Computed values

Q: What does DFT (r2SCAN) give for the (001) surface plane of Gd2 Hg1 O4 (No. 12)?
A: The specific surface energy is 0.6 J/m2.

Task: estimate the r²SCAN+rVV10 result for the (11$\bar{2}$) surface plane of Mg2 O5 Te1 (No. 15).
Answer: specific surface energy 1.4 J/m2

Task: estimate the r²SCAN+rVV10 result for the (100) surface plane of Sn1 Te4 Tl2 Zn1 (No. 121).
Answer: specific surface energy 0.3 J/m2

Q: What does r²SCAN+U give for the (01$\bar{1}$) surface plane of Cu1 Ni7 O48 Ta16 (No. 2)?
A: The specific surface energy is 1.4 J/m2.